First-principles data

## Cr<sub>2</sub>NbMoN<sub>4</sub>(11-20) surface in P3m1, film 7.0 angstroms in thickness
PBEsol results
average DOS within approximately ±0.2 eV of the Fermi level: 0.717 states/eV per atom

## Sc<sub>2</sub>PdSi<sub>2</sub>(100) surface in P4/mbm, film 12.6 angstroms in thickness
r2SCAN results
average DOS within approximately ±0.2 eV of the Fermi level: 0.595 states/eV per atom